crystal, symmetry, case, functional, calculated band gap [eV]
In2AsSeI, "Pmn21, no. 31", start: r²SCAN, GW (G0W0@r2SCAN), 1.7